First-principles data

We ran a learned potential, Reuss's bound at 300 K, on a structure that the potential relaxed and DFT didn't on La₃VSb₅ (P6₃/mcm) and found that its MLFF Reuss bound on the bulk modulus at room temperature is 62.4 GPa.

We ran PBEsol, harmonic on CaIrSi₃ (I4mm) (element: Ir) and found that its lowest Γ-point optical phonon frequency (PBEsol, negative if imaginary) is 140 cm-1, its highest zone-centre vibrational frequency in PBEsol neglecting LO–TO splitting is 388 cm-1, its PBEsol frequency of the softest cell-doubling mode (negative values denote imaginary modes) is 75 cm-1, its GGA-PBEsol frequency of the leading phonon instability (negative, 0 if absent) is 0 cm-1, its maximum lattice vibrational frequency at the PBEsol level is 440 cm-1 and its average phonon frequency (PBEsol) is 225 cm-1.

When Ag₂GaSe₂I (Cc) is calculated with r2SCAN+rVV10, the me* is 0.20 m₀.

We ran hybrid DFT (HSE06) on Tl₄Sn₃Se₅ (P3̄m1) and found that its calculated VBM–CBM gap is 0.00 eV.